First-principles data

formula, symmetry, method, remark, net magnetic moment [μB/atom]
γ-titanium monohydride, No. 131, r2SCAN, -, 0.00
palladium lead sulfide (Pd3Pb2S2), No. 51, PBE, -, 0.00
lithium copper mercury oxide (Li4CuHgO4), No. 25, r2SCAN, -, 0.00
Th3Ge2Se2, No. 199, r2SCAN, -, 0.00
cesium samarium cadmium telluride (CsSmCdTe3), No. 63, PBE, 4f moments left out, 0.00
Mn3(TeO3)4, No. 2, r²SCAN+U, -, 0.00
hafnium tungsten carbide (HfWC2), No. 166, r2SCAN, -, 0.00
intermetallic Y2Pt2Sn, No. 127, r2SCAN, -, 0.00
sodium bismuth oxide (NaBiO2), No. 43, r²SCAN+rVV10, -, 0.00
LaGdAl2O6, R32, r2SCAN, -, 0.70
intermetallic Ca2LaCu6, No. 191, r2SCAN, -, 0.00
orthorhombic rhodium monosilicide, -, r2SCAN, -, 0.00